{"formula": "anti-CdCl2-type cesium oxide", "sg": "No. 166", "case": "(11-20) surface, 4.1 Å slab", "xc": "LDA", "EA [eV]": 1.53, "experiment": "Cs2O (R-3m): electron affinity = 0.6 eV"}
{"formula": "InAl2Sb3", "sg": "Imm2", "case": "(100) surface, 8.9 Å film", "xc": "r²SCAN+D3(BJ)", "EA [eV]": 3.94}
{"formula": "WSBr", "sg": "F-43m", "case": "(001) surface, 10.1 Å film", "xc": "PW91", "EA [eV]": 3.95}
{"formula": "alpha-lithium gallate", "case": "(11-20) surface, 7.3 Å slab", "xc": "GGA-PBE", "EA [eV]": 3.33}
{"formula": "silica", "case": "(001) film, roughly 9 Å in thickness, outermost O sites occupied by Te", "xc": "PBE+D3", "EA [eV]": 4.05}
{"formula": "magnesium zinc iodide (MgZnI₄)", "sg": "No. 10", "case": "sheet, 2L", "xc": "LDA", "EA [eV]": 4.53}
{"formula": "alpha-quartz GeO2", "sg": "P3221", "case": "(0001) surface, 11.3 Å film", "xc": "GGA-PBEsol", "EA [eV]": 4.99}
{"formula": "aluminum gallium arsenide (AlGaAs₂)", "sg": "No. 156", "case": "(11-20) surface, 12.0 Å slab", "xc": "PBE+D3(BJ)", "EA [eV]": 3.89}
{"formula": "tin disulfide", "case": "sheet", "xc": "GGA-PBEsol", "EA [eV]": 5.30}
{"formula": "strontium hafnium zirconium oxide (Sr₂HfZrO₆)", "sg": "No. 87", "case": "(100) surface, 5.7 Å slab", "xc": "HSE", "EA [eV]": 1.29}
{"formula": "BiSbSeTe2", "case": "sheet", "xc": "GGA-PBE", "EA [eV]": 4.51}
{"formula": "aluminum nitride", "case": "(10-10) surface, 8.1 Å slab", "xc": "GGA-PBE", "EA [eV]": 3.06, "experiment": "AlN (wurtzite, P63mc): electron affinity = 1.9 eV (298 K)"}
{"formula": "potassium chloride", "case": "(110) film, around 8 Å in thickness", "xc": "PBE+D3(BJ)", "EA [eV]": 0.74}
{"formula": "Ge₂SeTe", "sg": "No. 11", "case": "sheet, 2L", "xc": "HSE06@PBE", "EA [eV]": 3.66}
{"formula": "Sn₂GeSe₆", "case": "neutral Sn monovacancy in a sheet, 27-atom supercell", "xc": "GGA-PBEsol", "remark": "doubtful", "EA [eV]": 5.00}
{"formula": "Sn₂Ge₆S₃Se₅", "sg": "No. 6", "case": "sheet, 2L", "xc": "LDA", "remark": "doubtful: the reference from which the result counts may be unsound", "EA [eV]": 3.94}